With SOGGA, we obtain for NiCuAl (Imma) a ΔE_f of -0.09 eV/atom. With vdW-DF-C09, we obtain for Cs1 P1 S2 (R-3m, No. 166) an average electron effective mass of 0.21 m_0. With MACE-MPA-0 (machine-learned potential), we obtain for FeB-type HfSi (Pnma, No. 62) (+1.5% biaxial strain in the (100) plane) (remark: without LO-TO splitting) a maximum zone-center phonon frequency (no LO-TO splitting) of 330 cm-1. With DFT-PBEsol, we obtain for Al1 Cu2 Mo1 (P4/mmm, No. 123) (remark: without LO-TO splitting) a maximum zone-center phonon frequency (no LO-TO splitting) of 368 cm-1. Calculations on La3SnO2 (Fmmm) with DFT (LDA) yield a computed E_g of 0.00 eV. With DFT-PBEsol, we obtain for Al4 C1 O2 S2 (Cmc2₁, No. 36) a ΔE_f of -1.42 eV/atom. Calculations on Mg3BN3 (P4/mmm) with DFT-PBEsol yield a polycrystalline transverse sound velocity of 4.292 km/s and an elastic-constant Debye temperature T_D of 649.9 K. Calculations on Y2IrRh (Fm-3m) with HSEsol+SOC yield a computed E_g of 0.00 eV.